an O vacancy near the interface of SiO2 on the polar faces of GaN, 2.7 Å into the amorphous SiO2 from interface 2, the N face, (000-1), of GaN against SiO2, at a site bonded to 2 Si by DFT-HSE06 (remark: one site in one model; a metastable level; this method missed its lab check) -> thermodynamic charge-state transition energy (+1/0) from the valence band top of GaN 2.50 eV, depth of the (+1/0) level below the GaN conduction band minimum 0.71 eV, (+1/0) charge transition level above the VBM of amorphous SiO₂ 3.54 eV, (+1/0) charge transition level below the CBM of amorphous SiO₂ 3.93 eV